- Ag2Au3 [I4/mmm]: mBEEF (remark: doubtful: it includes the strain energy of another functional's geometry) heat of formation -0.1 eV atom⁻¹
- Gd2O7Si2 [C2/m]: PBEsol+U net spin moment 1.3 μB per atom
- CGeSi3 [R3m]: r²SCAN softest optical mode frequency at q = 0 (negative if unstable) 66.25 cm⁻¹
- Ga5P4Sb [Imm2]: HSE06 (remark: without LO-TO splitting) maximum zone-center phonon frequency (no LO-TO splitting) 384 cm⁻¹
- GaIn5Ir4Pd2 [I4/mmm]: PBEsol V/N 16 A^3/atom
- Ge2Si3Sn [P3m1]: PBEsol V/N 23 A^3/atom
- BTi [Cmcm]: PBEsol DOS within ~0.2 eV of EF 0.536 states/eV per atom, Fermi velocity averaged over the Fermi surface 3.692 10⁵ m/s, modulus of rigidity (Hill average) 199.4 GPa, VRH Young's modulus 458.3 GPa, polycrystalline Poisson's ratio ν (Hill average) 0.149, vL (polycrystal) 10.16 km s⁻¹ [measured: BTi (Pnma): Young's modulus = 371 GPa]
- Ga5PAs3Sb [Imm2], on the lattice of Al5PAs3Sb: HSE06 calculated minimum vertical band gap 1.097 eV
- Hf2Ta3Pt [R-3m], on the lattice of Hf2V3Pt: HSE06 softest optical mode frequency at q = 0 (negative if unstable) 107.3 cm⁻¹
- Sr2Rh2GeSi [P4mm]: r²SCAN heat of formation -0.8 eV atom⁻¹
- AlN2Y [P2/m]: PBEsol (remark: without LO-TO splitting) maximum zone-center phonon frequency (no LO-TO splitting) 741 cm⁻¹
- CoNi3Pd2 [P3m1]: PBEsol heat of formation 0.1 eV atom⁻¹
- BaCo2B2 [I4/mmm]: HSE06 (remark: doubtful: it includes the strain energy of another functional's geometry) heat of formation 0.0 eV atom⁻¹
- Cd2Hg3Te5 [R3m]: r²SCAN V/N 35 A^3/atom
- AsGa3PSb [P3m1]: PBEsol DOS within ~0.2 eV of EF 0.035 states/eV per atom, modulus of rigidity (Hill average) 38.76 GPa, VRH Young's modulus 97.05 GPa, stiffness matrix element C11 120.9 GPa, stiffness matrix element C12 39.90 GPa, stiffness matrix element C13 32.06 GPa
- BaBi2ZrO6 [R-3]: MACE-MPA-0 (machine-learned potential) modulus of rigidity (Hill average) 28.87 GPa, VRH Young's modulus 74.67 GPa, stiffness matrix element C11 112.7 GPa, stiffness matrix element C12 66.50 GPa, stiffness matrix element C13 20.22 GPa, stiffness matrix element C33 109.8 GPa